Relaxed structures from a DFT study of these cases:
- a 2-atom Sb cluster on TiN(111), with a full layer of F in the places of the next N
- a single Sb adatom on TiN(111), with a full layer of F in the places of the next N
- a 3-atom Sb cluster on TiN(111), with a full layer of F in the places of the next N
- a 4-atom Sb cluster on TiN(111), with a full layer of F in the places of the next N
- a 5-atom Sb cluster on TiN(111), with a full layer of F in the places of the next N
- a 6-atom Sb cluster on TiN(111), with a full layer of F in the places of the next N

They can include metastable forms and reference structures, such as a clean host or a free molecule. Learned potentials proposed many of the starting structures, and made any amorphous part.

A slab (F12N36O12Sb6Ti48), relaxed in RPBE with the first 48 atoms held:
114
Lattice="10.3475 0 0 -5.1737 8.9612 0 0 0 27.9" pbc="T T F"
O 1.725 0 2
O 6.898 0 2
O -0.862 1.494 2
O 4.311 1.494 2
O 1.725 2.987 2
O 6.898 2.987 2
O -0.862 4.481 2
O 4.311 4.481 2
O -3.449 5.974 2
O 1.725 5.974 2
O -0.862 7.468 2
O 4.311 7.468 2
Ti 3.449 0 2.95
Ti 8.623 0 2.95
Ti 0.862 1.494 2.95
Ti 6.036 1.494 2.95
Ti -1.725 2.987 2.95
Ti 3.449 2.987 2.95
Ti 0.862 4.481 2.95
Ti 6.036 4.481 2.95
Ti -1.725 5.974 2.95
Ti 3.449 5.974 2.95
Ti -4.312 7.468 2.95
Ti 0.862 7.468 2.95
N 0 0 4.17
N 5.174 0 4.17
N 2.587 1.494 4.17
N 7.761 1.494 4.17
N 0 2.987 4.17
N 5.174 2.987 4.17
N -2.587 4.481 4.17
N 2.587 4.481 4.17
N 0 5.974 4.17
N 5.174 5.974 4.17
N -2.587 7.468 4.17
N 2.587 7.468 4.17
Ti 1.725 0 5.389
Ti 6.898 0 5.389
Ti -0.862 1.494 5.389
Ti 4.311 1.494 5.389
Ti 1.725 2.987 5.389
Ti 6.898 2.987 5.389
Ti -0.862 4.481 5.389
Ti 4.311 4.481 5.389
Ti -3.449 5.974 5.389
Ti 1.725 5.974 5.389
Ti -0.862 7.468 5.389
Ti 4.311 7.468 5.389
N 3.449 0.001 6.66
N 8.623 0 6.66
N 0.862 1.494 6.659
N 6.036 1.493 6.66
N -1.724 2.988 6.66
N 3.449 2.987 6.66
N 0.862 4.481 6.66
N 6.036 4.481 6.659
N -1.724 5.974 6.66
N 3.449 5.975 6.66
N -4.311 7.468 6.66
N 0.863 7.468 6.659
Ti 0.001 0.002 7.927
Ti 2.586 1.494 7.926
Ti 7.762 1.494 7.925
Ti 0 2.987 7.926
Ti 5.175 2.988 7.926
Ti -2.588 4.481 7.927
Ti 2.587 4.481 7.927
Ti 0 5.976 7.925
Ti 5.175 5.974 7.925
Ti -2.587 7.469 7.927
Ti 2.586 7.467 7.927
Ti 0.001 8.96 7.927
N 1.725 0.001 9.161
N 6.898 -0.001 9.161
N -0.861 1.494 9.16
N 4.312 1.494 9.164
N 1.724 2.987 9.162
N 6.899 2.988 9.16
N -0.862 4.481 9.165
N 4.313 4.481 9.159
N -3.449 5.974 9.161
N 1.724 5.975 9.16
N -0.862 7.468 9.161
N 4.312 7.468 9.164
Ti 8.622 0.005 10.272
Ti 0.863 1.493 10.272
Ti 6.041 1.495 10.271
Ti 3.448 2.991 10.271
Ti 8.621 2.983 10.272
Ti 0.866 4.483 10.273
Ti 6.035 4.481 10.271
Ti -1.724 5.978 10.272
Ti 3.449 5.971 10.271
Ti -4.309 7.468 10.271
Ti 0.862 7.467 10.272
Ti -1.726 8.959 10.272
F 5.174 0.002 11.576
F 2.589 1.496 11.575
F 7.76 1.494 11.582
F 0.001 2.986 11.579
F 5.173 2.986 11.575
F -2.587 4.482 11.575
F 2.588 4.482 11.583
F 0 5.975 11.579
F 5.175 5.974 11.574
F -2.587 7.468 11.58
F 2.589 7.467 11.575
F -5.174 8.96 11.576
Sb 1.764 3.605 15.912
Sb 7.625 0.669 15.963
Sb 4.89 8.425 16.352
Sb -0.637 4.772 16.538
Sb 1.978 0.977 16.676
Sb 7.456 3.252 16.891

A slab (F12N36O12Sb6Ti48), relaxed in PBEsol with the first 48 atoms held:
114
Lattice="10.3475 0 0 -5.1737 8.9612 0 0 0 27.9" pbc="T T F"
O 1.725 0 2
O 6.898 0 2
O -0.862 1.494 2
O 4.311 1.494 2
O 1.725 2.987 2
O 6.898 2.987 2
O -0.862 4.481 2
O 4.311 4.481 2
O -3.449 5.974 2
O 1.725 5.974 2
O -0.862 7.468 2
O 4.311 7.468 2
Ti 3.449 0 2.95
Ti 8.623 0 2.95
Ti 0.862 1.494 2.95
Ti 6.036 1.494 2.95
Ti -1.725 2.987 2.95
Ti 3.449 2.987 2.95
Ti 0.862 4.481 2.95
Ti 6.036 4.481 2.95
Ti -1.725 5.974 2.95
Ti 3.449 5.974 2.95
Ti -4.312 7.468 2.95
Ti 0.862 7.468 2.95
N 0 0 4.17
N 5.174 0 4.17
N 2.587 1.494 4.17
N 7.761 1.494 4.17
N 0 2.987 4.17
N 5.174 2.987 4.17
N -2.587 4.481 4.17
N 2.587 4.481 4.17
N 0 5.974 4.17
N 5.174 5.974 4.17
N -2.587 7.468 4.17
N 2.587 7.468 4.17
Ti 1.725 0 5.389
Ti 6.898 0 5.389
Ti -0.862 1.494 5.389
Ti 4.311 1.494 5.389
Ti 1.725 2.987 5.389
Ti 6.898 2.987 5.389
Ti -0.862 4.481 5.389
Ti 4.311 4.481 5.389
Ti -3.449 5.974 5.389
Ti 1.725 5.974 5.389
Ti -0.862 7.468 5.389
Ti 4.311 7.468 5.389
N 3.449 0 6.612
N 8.623 0 6.612
N 0.862 1.494 6.612
N 6.036 1.494 6.612
N -1.725 2.987 6.612
N 3.449 2.987 6.612
N 0.863 4.481 6.612
N 6.036 4.481 6.612
N -1.725 5.974 6.612
N 3.449 5.974 6.612
N -4.312 7.468 6.612
N 0.862 7.468 6.612
Ti 2.587 1.494 7.849
Ti 7.761 1.494 7.849
Ti 0 2.987 7.849
Ti 5.174 2.988 7.849
Ti 0 5.974 7.849
Ti 5.174 5.974 7.849
Ti -2.587 7.468 7.849
Ti 2.587 7.468 7.849
Ti 0 0 7.85
Ti 5.174 0 7.851
Ti -2.587 4.481 7.85
Ti 2.587 4.481 7.85
N 1.725 0 9.05
N 6.898 0 9.05
N -0.862 1.493 9.049
N 1.725 2.988 9.05
N 6.898 2.988 9.05
N 4.311 4.481 9.049
N -3.448 5.973 9.049
N 1.725 5.975 9.05
N -0.862 7.469 9.049
N 4.31 1.493 9.05
N -0.863 4.481 9.05
N 4.312 7.468 9.05
Ti 8.621 0 10.123
Ti 0.864 1.494 10.123
Ti 6.035 1.494 10.124
Ti -1.725 2.986 10.123
Ti 3.45 2.987 10.125
Ti 0.863 4.483 10.124
Ti 6.033 4.481 10.124
Ti -1.724 5.978 10.125
Ti 3.45 5.974 10.125
Ti -4.309 7.464 10.124
Ti 0.862 7.467 10.125
Ti -1.726 8.96 10.126
F 5.174 0.001 11.378
F 2.59 1.494 11.378
F 7.76 1.494 11.373
F 0 2.988 11.372
F 5.173 2.987 11.379
F -2.589 4.484 11.374
F 2.587 4.481 11.378
F 0.001 5.974 11.379
F 5.175 5.975 11.379
F -2.588 7.467 11.381
F 2.586 7.465 11.378
F -5.172 8.958 11.372
Sb 7.055 0.259 14.864
Sb 1.052 3.489 14.864
Sb -1.436 4.562 14.93
Sb 4.366 8.145 14.918
Sb 1.366 0.802 14.984
Sb 6.739 2.947 14.996

A slab (F12N36O12Sb6Ti48), relaxed in RPBE with the first 48 atoms held:
114
Lattice="10.3475 0 0 -5.1737 8.9612 0 0 0 27.9" pbc="T T F"
O 1.725 0 2
O 6.898 0 2
O -0.862 1.494 2
O 4.311 1.494 2
O 1.725 2.987 2
O 6.898 2.987 2
O -0.862 4.481 2
O 4.311 4.481 2
O -3.449 5.974 2
O 1.725 5.974 2
O -0.862 7.468 2
O 4.311 7.468 2
Ti 3.449 0 2.95
Ti 8.623 0 2.95
Ti 0.862 1.494 2.95
Ti 6.036 1.494 2.95
Ti -1.725 2.987 2.95
Ti 3.449 2.987 2.95
Ti 0.862 4.481 2.95
Ti 6.036 4.481 2.95
Ti -1.725 5.974 2.95
Ti 3.449 5.974 2.95
Ti -4.312 7.468 2.95
Ti 0.862 7.468 2.95
N 0 0 4.17
N 5.174 0 4.17
N 2.587 1.494 4.17
N 7.761 1.494 4.17
N 0 2.987 4.17
N 5.174 2.987 4.17
N -2.587 4.481 4.17
N 2.587 4.481 4.17
N 0 5.974 4.17
N 5.174 5.974 4.17
N -2.587 7.468 4.17
N 2.587 7.468 4.17
Ti 1.725 0 5.389
Ti 6.898 0 5.389
Ti -0.862 1.494 5.389
Ti 4.311 1.494 5.389
Ti 1.725 2.987 5.389
Ti 6.898 2.987 5.389
Ti -0.862 4.481 5.389
Ti 4.311 4.481 5.389
Ti -3.449 5.974 5.389
Ti 1.725 5.974 5.389
Ti -0.862 7.468 5.389
Ti 4.311 7.468 5.389
N 3.449 -0.001 6.659
N 8.623 0.001 6.658
N 0.863 1.493 6.662
N 6.037 1.494 6.659
N -1.725 2.986 6.659
N 3.449 2.988 6.658
N 0.864 4.481 6.658
N 6.036 4.481 6.662
N -1.725 5.975 6.658
N 3.448 5.973 6.659
N -4.31 7.468 6.658
N 0.862 7.468 6.662
Ti 5.172 0.004 7.924
Ti 2.591 1.495 7.924
Ti 7.761 1.492 7.925
Ti -0.001 2.991 7.923
Ti 5.171 2.984 7.924
Ti -2.582 4.482 7.925
Ti 2.587 4.479 7.925
Ti -0.003 5.971 7.924
Ti 5.172 5.978 7.923
Ti -2.586 7.466 7.925
Ti 2.591 7.469 7.924
Ti 5.171 8.958 7.925
N 4.311 1.494 9.144
N -0.862 4.482 9.144
N 4.312 7.469 9.144
N 6.9 0.003 9.162
N 9.482 1.493 9.164
N 1.727 2.99 9.161
N 6.9 2.985 9.167
N 4.308 4.48 9.164
N -3.447 5.977 9.161
N 1.726 5.971 9.168
N -0.866 7.467 9.164
N -3.448 8.958 9.168
Ti 3.461 0.015 10.27
Ti 0.862 1.499 10.269
Ti 6.019 1.489 10.269
Ti -1.712 3.001 10.27
Ti 3.455 2.972 10.27
Ti 0.845 4.475 10.27
Ti 6.036 4.485 10.268
Ti -1.718 5.96 10.27
Ti 3.461 5.989 10.269
Ti 0.861 7.473 10.268
Ti 6.019 7.463 10.269
Ti 3.455 8.947 10.269
F 0.003 0.004 11.574
F 2.583 1.492 11.58
F 7.76 1.494 11.554
F 0.001 2.984 11.586
F 5.177 2.991 11.578
F 2.587 4.482 11.552
F 7.756 4.48 11.581
F 0.003 5.979 11.577
F 5.177 5.97 11.586
F -2.587 7.468 11.554
F 2.581 7.467 11.581
F 0.002 8.957 11.587
Sb 5.841 7.153 15.825
Sb 3.36 8.661 15.823
Sb 4.31 4.636 15.858
Sb 1.83 6.143 15.855
Sb 4.614 7.932 18.336
Sb 3.083 5.415 18.369

A slab (F12N36O12Sb6Ti48), relaxed in PBEsol with the first 48 atoms held:
114
Lattice="10.3475 0 0 -5.1737 8.9612 0 0 0 27.9" pbc="T T F"
O 1.725 0 2
O 6.898 0 2
O -0.862 1.494 2
O 4.311 1.494 2
O 1.725 2.987 2
O 6.898 2.987 2
O -0.862 4.481 2
O 4.311 4.481 2
O -3.449 5.974 2
O 1.725 5.974 2
O -0.862 7.468 2
O 4.311 7.468 2
Ti 3.449 0 2.95
Ti 8.623 0 2.95
Ti 0.862 1.494 2.95
Ti 6.036 1.494 2.95
Ti -1.725 2.987 2.95
Ti 3.449 2.987 2.95
Ti 0.862 4.481 2.95
Ti 6.036 4.481 2.95
Ti -1.725 5.974 2.95
Ti 3.449 5.974 2.95
Ti -4.312 7.468 2.95
Ti 0.862 7.468 2.95
N 0 0 4.17
N 5.174 0 4.17
N 2.587 1.494 4.17
N 7.761 1.494 4.17
N 0 2.987 4.17
N 5.174 2.987 4.17
N -2.587 4.481 4.17
N 2.587 4.481 4.17
N 0 5.974 4.17
N 5.174 5.974 4.17
N -2.587 7.468 4.17
N 2.587 7.468 4.17
Ti 1.725 0 5.389
Ti 6.898 0 5.389
Ti -0.862 1.494 5.389
Ti 4.311 1.494 5.389
Ti 1.725 2.987 5.389
Ti 6.898 2.987 5.389
Ti -0.862 4.481 5.389
Ti 4.311 4.481 5.389
Ti -3.449 5.974 5.389
Ti 1.725 5.974 5.389
Ti -0.862 7.468 5.389
Ti 4.311 7.468 5.389
N 3.449 -0.001 6.612
N 8.623 0.001 6.611
N 0.863 1.494 6.615
N 6.037 1.494 6.612
N -1.725 2.987 6.612
N 3.449 2.988 6.611
N 0.864 4.481 6.612
N 6.036 4.481 6.615
N -1.725 5.975 6.611
N 3.449 5.974 6.612
N -4.31 7.469 6.612
N 0.863 7.468 6.615
Ti 5.173 0.004 7.848
Ti 2.591 1.495 7.848
Ti 7.761 1.492 7.848
Ti -0.002 2.991 7.848
Ti 5.17 2.984 7.848
Ti -2.583 4.482 7.848
Ti 2.587 4.48 7.848
Ti -0.003 5.971 7.848
Ti 5.173 5.978 7.849
Ti -2.586 7.466 7.847
Ti 2.592 7.47 7.849
Ti 5.171 8.958 7.849
N 4.312 1.494 9.037
N -0.863 4.482 9.037
N 4.312 7.469 9.04
N 6.901 0.003 9.052
N 9.482 1.494 9.054
N 1.728 2.992 9.051
N 6.9 2.984 9.057
N 4.308 4.48 9.055
N -3.447 5.977 9.052
N 1.726 5.972 9.058
N -0.866 7.467 9.053
N -3.448 8.959 9.058
Ti 3.46 0.013 10.127
Ti 0.863 1.502 10.124
Ti 6.021 1.489 10.126
Ti -1.713 3 10.127
Ti 3.456 2.973 10.126
Ti 0.845 4.475 10.125
Ti 6.037 4.483 10.123
Ti -1.72 5.962 10.125
Ti 3.46 5.987 10.126
Ti 0.859 7.473 10.123
Ti 6.023 7.464 10.126
Ti 3.455 8.951 10.126
F 0.008 0.011 11.373
F 2.583 1.493 11.384
F 7.758 1.497 11.362
F 0.002 2.984 11.39
F 5.18 2.99 11.381
F 2.584 4.477 11.354
F 7.754 4.481 11.386
F 0.001 5.98 11.38
F 5.179 5.967 11.393
F -2.584 7.468 11.362
F 2.578 7.469 11.387
F 0.004 8.957 11.391
Sb 3.379 8.65 14.748
Sb 4.32 4.698 14.766
Sb 1.88 6.177 14.763
Sb 5.82 7.171 14.753
Sb 3.104 5.449 17.237
Sb 4.603 7.923 17.224
